{"compound": "low-density amorphous structure of InGaZnO4 at 5.53 grams per cubic centimetre", "system": "H atom (of a hydroxyl; nearest O at 0.999 and 1.74 Å; its O has Ga at 1.94 Å (which has 5 O), In at 2.22 Å (6 O), In at 2.53 Å (6 O)) at interstitial H (charge -1; as a hydroxyl; nearest metals In at 2.5 Å, Ga at 2.6 Å, In at 2.8 Å, In at 2.8 Å and Zn at 2.9 Å)", "method": "DFT (r2SCAN)", "remark": "such values missed their lab check, which had only other elements; a learned potential made the glass; it may ionize in a larger cell; metals trap two of the electrons, and in HSE06 such forms are almost never as stable as charge +1", "electric quadrupole coupling constant C_Q of the ²H nucleus [MHz]": 0.202, "EFG asymmetry parameter η": 0.05}